H₂O₂* → OOH* + H* on acac-precovered Ir(111) (3.1 acac/nm²), 1.61 nm² cell, acac: acetylacetonate / harmonic transition-state theory on rev-vdW-DF2 (remark: this method missed its lab check on clean surfaces' barriers; the layer has a lower arrangement that the search missed; the search may have missed a lower arrangement of the layer) / log10 k_fwd (s⁻¹) at 200 °C 8.0 / log10 k_fwd (s⁻¹) at 300 °C 8.6 / log10 k_fwd (s⁻¹) at 400 °C 9.0
reaction Rh(hfac)(CO)2* → Rh(CO)2* + hfac* on Rh(111) precovered with 7.6 O per nm², 1.57 nm² cell, hfac: hexafluoroacetylacetonate / harmonic transition-state theory on RPBE//rev-vdW-DF2 (remark: the layer rearranges into a higher form than its reference, and a lower one may exist; the layer has a lower arrangement that the search missed; the barrier may be too high, as the path starts above the reactants' lowest state; the search may have missed a lower arrangement of the layer; may be too fast, as any rise to the separated fragments isn't counted; the reactant is unbound in this method, so this means little) / log10 k_fwd (s⁻¹) at 200 °C -18.7 / log10 k_fwd (s⁻¹) at 300 °C -13.1 / log10 k_fwd (s⁻¹) at 400 °C -9.2